First-principles data

the gas-phase reaction Nb(NtBu)(NEt2)3 → Nb(NtBu)(NHEt)(NEt2)2 + C2H4 / PBE0-D3(BJ) (remark: not checked against measurements) / ΔH^‡(298 K), single step: 263.0 kJ mol⁻¹ / one-step activation entropy at 298 K and 1 bar: -6 J/(mol K)
gas-phase reaction SnCl4 + NH3 → SnCl3(NH2) + HCl / r2SCAN-D4//PBE0-D3(BJ) (remark: not checked against measurements; the saddle lies below the separated products; the barrier from the reactants' complex may be much higher) / single-step enthalpy barrier at 298 K from separated reactants: 47.8 kJ mol⁻¹
the gas-phase reaction AlCl3 + H2O → AlCl2(OH) + HCl / ωB97M(2)//ωB97M-V (remark: not checked against measurements; the saddle lies below the separated products; the reactants first form a complex; the barrier from the reactants' complex may be much higher) / single-step enthalpy barrier at 298 K from separated reactants: -16.2 kJ mol⁻¹
the gas-phase reaction Hf(NMe2)3(NEtMe) → HfH(NMe2)3 + MeN=CHMe / ωB97M-V//PBE0-D3(BJ) (remark: not checked against measurements; the saddle lies below the separated products) / ΔH^‡(298 K), single step: 157.2 kJ mol⁻¹ / one-step free-energy barrier, ΔG‡, at T = 298 K and p = 1 bar: 160 kJ mol⁻¹ / one-step free-energy barrier, ΔG‡, at T = 500 K and p = 1 bar: 161 kJ mol⁻¹ / one-step free-energy barrier, ΔG‡, at T = 700 K and p = 1 bar: 162 kJ mol⁻¹
gas-phase reaction Bi(NEtMe)3 → Bi(NHMe)(NEtMe)2 + C2H4 / ωB97M(2)//PBE0-D3(BJ) (remark: not checked against measurements) / ΔH^‡(298 K), single step: 254.8 kJ mol⁻¹
gas-phase conversion of SiH2Cl2 to SiH2ClOCHO via protonolysis by HCOOH with release of HCl / CCSD(T)//ωB97X-D3(BJ) (remark: the same calculation in ωB97M-V missed its lab check on activation energies) / enthalpic barrier at 298 K from infinitely separated reactants along the singlet reaction path: 68.0 kJ mol⁻¹
the gas-phase reaction ZnEt2 + HF → ZnEtF + C2H6 / PBE0-D3(BJ) (remark: not checked against measurements; the barrier from the reactants' complex may be much higher) / single-step enthalpy barrier at 298 K from separated reactants: 23.4 kJ mol⁻¹ / entropic term ΔS‡ of the one-step barrier at 298 K and 1 bar, measured from separated reactants: -136 J/(mol K)
gas-phase protolysis Mo(CH2CHCH2)Cp(CO)2 + HCl → Mo(CH2CHCH2)Cl(CO)2 + CpH / ωB97M-V//ωB97X-D3(BJ) (remark: this method missed its lab check on activation energies) / enthalpic barrier at 298 K from infinitely separated reactants along the singlet reaction path: 128.2 kJ mol⁻¹
vapor-phase ligand metathesis of AlH(CH3)2 with SiH2Cl2 giving Al(CH3)2Cl and SiH3Cl / ωB97M-V//ωB97X-D3(BJ) (remark: not checked against measurements) / enthalpic barrier at 298 K from infinitely separated reactants along the singlet reaction path: -6.7 kJ mol⁻¹
gas-phase reaction ZrCp2Me2 + HF → ZrCpMe2F + CpH / ωB97M-V//PBE0-D3(BJ) (remark: not checked against measurements; the barrier from the reactants' complex may be much higher) / single-step enthalpy barrier at 298 K from separated reactants: 66.9 kJ mol⁻¹ / Gibbs free energy of activation at 298 K and 1 bar (one step, relative to separated reactants): 106 kJ mol⁻¹ / Gibbs free energy of activation at 500 K and 1 bar (one step, relative to separated reactants): 133 kJ mol⁻¹ / Gibbs free energy of activation at 700 K and 1 bar (one step, relative to separated reactants): 161 kJ mol⁻¹
gas-phase reaction Ti(NiPr2)(OMe)3 → Ti(NHiPr)(OMe)3 + propene / r2SCAN-D4//PBE0-D3(BJ) (remark: not checked against measurements) / ΔH^‡(298 K), single step: 265.1 kJ mol⁻¹
gas-phase reaction WOCl4 + NH3 → WOCl3(NH2) + HCl / r2SCAN-D4//PBE0-D3(BJ) (remark: not checked against measurements; the barrier from the reactants' complex may be much higher) / single-step enthalpy barrier at 298 K from separated reactants: 51.1 kJ mol⁻¹
gas-phase abstraction Pt(CH3)2(cod) + H → Pt(cyclo[CH2CH2CHCHCH2CHCHCH])(CH3)2 + H2, cod: 1,5-cyclooctadiene / r2SCAN-D4//ωB97X-D3(BJ) (remark: the same calculation in ωB97M-V missed its lab check on activation energies) / activation enthalpy at 298 K relative to the separated reactants on the doublet surface: -14.7 kJ mol⁻¹
the gas-phase silylation MoOF4 + SiH4 → MoO(SiH3)F3 + HF / PBE0-D3(BJ)//ωB97X-D3(BJ) (ωB97X-V for some structures) (remark: not checked against measurements) / enthalpic barrier at 298 K from infinitely separated reactants along the singlet reaction path: 169.4 kJ mol⁻¹
gas-phase reaction Ir(C5Me5)(cod) + NH3 → Ir(NH2)(cod) + C5Me5H, cod: 1,5-cyclooctadiene / PBE0-D3(BJ) (remark: not checked against measurements; the saddle lies below the separated products; the functionals disagree widely; the barrier from the reactants' complex may be much higher) / single-step enthalpy barrier at 298 K from separated reactants: 169.8 kJ mol⁻¹ / entropic term ΔS‡ of the one-step barrier at 298 K and 1 bar, measured from separated reactants: -173 J/(mol K)
gas-phase reaction Ir(iPr-amd)(CO)2 + H2 → IrH(CO)2 + HiPr-amd, iPr-amd: N,N'-diisopropylacetamidinato / CCSD(T)//PBE0-D3(BJ) (remark: not checked against measurements; the saddle lies below the separated products; oxidative addition wasn't searched) / single-step enthalpy barrier at 298 K from separated reactants: 100.1 kJ mol⁻¹
gas-phase reaction Al(Me-amd)I2 → Al(CH3)I2 + CH3NCNCH3, Me-amd: N,N'-dimethylacetamidinate / ωB97M-V//PBE0-D3(BJ) (remark: this method missed its lab check on main-group barriers; the saddle lies below the separated products; a bond opens before this saddle, over an unknown barrier) / ΔH‡_298 (single step): 257.9 kJ mol⁻¹
gas-phase reaction Ge(dmamp)2 + HF → GeF(dmamp) + Hdmamp, dmamp: 1-dimethylamino-2-methyl-2-propoxo / ωB97M-V//PBE0-D3(BJ) (remark: not checked against measurements; the reactants first form a complex; the barrier from the reactants' complex may be much higher) / single-step enthalpy barrier at 298 K from separated reactants: -2.7 kJ mol⁻¹ / Gibbs free energy of activation at 298 K and 1 bar (one step, relative to separated reactants): 41 kJ mol⁻¹ / Gibbs free energy of activation at 500 K and 1 bar (one step, relative to separated reactants): 72 kJ mol⁻¹ / Gibbs free energy of activation at 700 K and 1 bar (one step, relative to separated reactants): 104 kJ mol⁻¹
the gas-phase reaction WCl5 + cyclo[OSiH2OSiH2OSiH2] → W(OSiH2OSiH2OSiH2Cl)Cl4, second reactant: a molecular model of a siloxane ring of three Si; surface modeled: silica / ωB97M-V//ωB97X-D3(BJ) (remark: not checked against measurements; strong spin-orbit coupling is left out) / activation enthalpy at 298 K relative to the separated reactants on the doublet surface: 28.9 kJ mol⁻¹
gas-phase reaction Al(CH3)3 + SiH3OH → Al(OSiH3)(CH3)2 + CH4, second reactant: a molecular model of a lone silanol, in its smallest model; surface modeled: silica / ωB97M-V//ωB97X-D3(BJ) (remark: not checked against measurements) / enthalpic barrier at 298 K from infinitely separated reactants along the singlet reaction path: -24.3 kJ mol⁻¹
the gas-phase reaction Ti(CH3)2Cp2 → TiCp2 + C2H6 / r2SCAN-D4//PBE0-D3(BJ) (remark: the same calculation in ωB97M-V missed its lab check on main-group barriers; the products need a change of spin) / ΔH‡_298 (single step): 161.5 kJ mol⁻¹
gas-phase reaction Al(CH3CH(CH2)CH3)F2 → Al(CH3)F2 + CH3CHCH2 / CCSD(T)//PBE0-D3(BJ) (remark: the same calculation in ωB97M-V missed its lab check on main-group barriers) / ΔH‡_298 (single step): 160.0 kJ mol⁻¹
gas-phase oxidative addition of H2O to Rh(acac) giving RhH(acac)(OH), acac: acetylacetonate / ωB97M-V//ωB97X-D3(BJ) (remark: this method missed its lab check on activation energies; a ground state's spin is unsure) / enthalpic barrier at 298 K from infinitely separated reactants along the singlet reaction path: 7.3 kJ mol⁻¹
the gas-phase oxidative addition Mo(CH2CHCH2)Cp(CO) + NH3 → MoH(CH2CHCH2)(NH2)Cp(CO) / PW6B95-D3(BJ)//ωB97X-D3(BJ) (remark: the same calculation in ωB97M-V missed its lab check on activation energies) / enthalpic barrier at 298 K from infinitely separated reactants along the singlet reaction path: 34.0 kJ mol⁻¹